According to ωB97M-V/SMD//B3LYP-D4, the breaking of the In-O bond in a cluster model of In₂O₃, In(OH)₂(H₂O)-OIn(OH)₂(H₂O), on reaction with H₂SO₄ in the aqueous phase (3 additional explicit water molecules, 1 M preassociated etchant, incoming ligand binds to the metal first) (remark: this method missed its lab check; the metal has fewer neighbors than in many solids, so may react far more easily than its film; the metal may hold too few waters; ωB97M-V's barriers on metals are below measured ones; forms with a further bridge, which can be much lower, were left out) has a Gibbs energy barrier at 25 °C (largest rise from the reactants or any minimum reached first) of 53.0 kJ/mol and a log10 of the Eyring rate per bond in s⁻¹ (25 °C, 1 mol/L of preassociated etchant) of 3.5.
According to RPBE on r2SCAN geometries, Ti migration by the vacancy mechanism in Mo2C in Pbcn (on Mo's site, paired with a vacancy of Mo, axes a < c < b) (remark: not checked against measurements; activation energies built on it missed their lab check) has a migration barrier (along [100]) of 2.60 eV, a upper bound on the migration barrier (within the (010) plane) of 2.68 eV, a upper bound on the migration barrier (in all three dimensions) of 2.76 eV and a top of the highest hop in which the guest moves (above the lowest guest-vacancy pair) of 2.57 eV.
At the r²SCAN level, substitutional As on an Si site at the coincidence interface between tetragonal MoSi₂(110) and TiN(001) (area per solute 1.06 nm², supercell with 6:12 surface cells, rotation angle 1.7°, in-plane strains in TiN of 2.7% and -3.8%) (remark: not checked against measurements; an idealized interface, with no sites tried inside the TiN) shows a segregation energy from a substitutional site in bulk MoSi2 (negative if bound) (most stable site) of -0.69 eV.
At the ωB97X-D3(BJ) level, the transition state of the gas-phase ligand exchange ZrHCl3 + SiH4 → ZrH2Cl2 + SiH3Cl (singlet path) shows a Si-Cl distance (forming bond) of 2.30 Å and a Si-Cl Mayer bond order (forming bond) of 0.71.
At the TASK level, N on O's site near the interface of amorphous HfO2 on amorphous InGa3Zn2O8 (1.1 Å into the amorphous HfO2 from interface 1, at a site bonded to 3 Hf) (remark: one site in one model; a metastable level in HSE06; the same calculation in HSE06 missed its lab check) shows a transition level above valence band of amorphous InGa3Zn2O8 (0/-1) of 1.19 eV.
According to r²SCAN, anatase TiO₂ (I41/amd) doped with Sb on 6.25% of the Ti sites (1.8×10²¹ cm⁻³) (neutral dopants on a regular lattice, r2SCAN cell of the dopant-free crystal, SOC off) (remark: not checked against measurements; the Fermi level is uncertain) has a Fermi level above the conduction band edge of 0.432 eV.
At the LAK with a full core hole on r2SCAN geometries level, an O atom (neighbours Ga at 1.87 Å (which has 4 O), Zn at 1.92 Å (4 O), Zn at 1.97 Å (4 O), Zn at 2.06 Å (4 O)) in amorphous In-Ga-Zn oxide (In:Ga:Zn = 1:2:1) (defect-free, quenched sample 7, 1 eV broadening, energy scale calibrated to ZnO's measured peak) (remark: not checked against measurements; a learned potential made the glass) shows a peak cross-section of the O K-edge absorption (the only peak) of 1.27 Mb.
According to r2SCAN on HSE06 geometries, substitutional Sn neighboring an interstitial Cr atom in elemental silicon (Si) (charge +1, spin 5/2, about C2v symmetry, nucleus: Si with 3 Si at 2.32 to 2.39 Å, 1 Cr at 2.51 Å and 1 Sn at 2.61 Å, 2.51 Å from the atom with the most spin, mean of 2 alike) has a net spin on the atom (in its Voronoi cell) of 0.108 electrons.
According to r2SCAN with HSE06 band edges, a Mo-for-Sc substitution in cubic scandium sesquioxide in Ia3̄ (lattice site of multiplicity 8 and Wyckoff letter a, bonded to 6 O, bond lengths averaging 2.12 Å) (remark: less sure for a partly filled d or f shell; a charge may not be stable; the host's gap may be too narrow) has a transition level above valence band (-1/-2) of 5.67 eV and a transition level below conduction band (-1/-2) of 0.03 eV.
At the ωB97X-D3(BJ) level, the gas-phase reaction MoO₂F₂ + HN(CH₃)₂ → MoO₂(N(CH₃)₂)F + HF shows a Mo-N distance (new bond in the first product) of 1.90 Å, a Mo-N Mayer bond order (new bond in the first product) of 1.02, a Hirshfeld charge on the Mo in the first product of 0.97 e, a H-F distance (new bond in the second product) of 0.93 Å and a H-F Mayer bond order (new bond in the second product) of 0.97.
At the optB86b-vdW on r2SCAN geometries level, vacancy-mediated Rh diffusion in niobium disilicide (NbSi₂) in P6₂22 (Si-site species + V_Si pair, chemical-potential range cut off by elemental precipitation or spontaneous vacancies, stability against other compounds not imposed) (remark: the same calculation in r2SCAN missed its lab check; diffusion in real samples may be far faster) shows an activation energy of diffusion with equilibrium vacancies (Nb-rich) of 2.08 eV and an activation energy of diffusion with equilibrium vacancies (Si-rich) of 2.88 eV.
According to LDA on r2SCAN+rVV10 geometries, a ferroelectric Pca2_1 Hf₀.₅Zr₀.₅O₂(111) film sandwiched between Ru(0001) electrodes under short-circuit conditions (6 cation planes thick, ordered alloy, hcp Ru strained to fit the film, abrupt single-domain model, polarization counted from cubic fluorite, with Mo in place of all the outermost cations and 1 O added for each outermost cation at its top interface, at the top electrode) (remark: the same calculation in r2SCAN+rVV10 missed its lab check; rough, as the potential in the film isn't linear; includes any change in the interface's bonding) has a change in the electron barrier on polarization switching (pointing away from the electrode minus toward it) of 0.18 eV.
According to PBEsol ΔSCF on r2SCAN+rVV10 geometries, a surface N atom (bonded to 3 Al, and to B of the adsorbate; level with the adsorbate-free surface's top heavy atom) beside reacted B2H6 (rearranged) on pristine AlN (101̄0) facet (surface coverage 1.08 nm⁻²) (remark: its lab check passed, but had no case like this; other products may be lower) has a core-level N 1s binding energy (from the vacuum level of the adsorbate-free surface, calibrated to one measured line) of 401.87 eV and a core-level N 1s binding-energy shift (relative to the substrate's own line) of 0.51 eV.
According to G0W0@ωB97X-D3(BJ)//ωB97X-D3(BJ), gaseous Al(CF3)2 (name: bis(trifluoromethyl)aluminium) (remark: not checked against measurements) has a binding energy of occupied level 1 (counted from the highest, with levels of like energy grouped) of 9.5 eV, a binding energy of occupied level 2 (counted from the highest, with levels of like energy grouped) of 11.5 eV, a binding energy of occupied level 3 (counted from the highest, with levels of like energy grouped) of 11.9 eV, a binding energy of occupied level 4 (counted from the highest, with levels of like energy grouped) of 13.4 eV, a binding energy of occupied level 5 (counted from the highest, with levels of like energy grouped) of 14.1 eV and a binding energy of occupied level 6 (counted from the highest, with levels of like energy grouped) of 15.2 eV.
At the DD-RSH-CAM level, vanadium (V, which isn't a vacancy) on Al's site in MgAl2O4 spinel in Fd-3m (remark: this method missed its lab check on levels) shows an emission width at 300 K (electron capture at charge +1) of 0.84 eV.
According to rev-vdW-DF2, an ordered monolayer of the thiol C18H38S (R-SH → RS* + H*, R = octadecyl, H* on a surface anion) on bare GeO₂(110) in the rutile structure (grafting density 4.2 molecules/nm², 3 per simulation cell) (remark: this kind of calculation missed its lab check; sensitive to the slab's thickness; such tilts were far too large; not every molecule is bonded to the surface; protons moved, so the layer isn't quite the equation's product) has a mean tilt of the tails from the surface normal of 41 degrees.